HSE06 on r2SCAN+rVV10 geometries run on Hf0.5Zr0.5O2 in the polar orthorhombic Pca2_1 phase, ε = -2% (biaxial), (011) film, Hf16Zr16O64 SQS supercell, uniform P reversal, oxygen moving across the cation planes via a Pbcm structure finished: calculated band gap Eg (at the transition state) = 5.57 eV
DFT-PBEsol run on GaN in the flat-layer P6_3/mmc-type hexagonal structure (planarity imposed), with Zn on 12.5% and W on 4.17% of cation sites, zero pressure, one Ga40Zn6W2N48 SQS (remark: the same calculation in HSE06 missed its lab check) finished: calculated band gap Eg (counting any defect levels) = 1.08 eV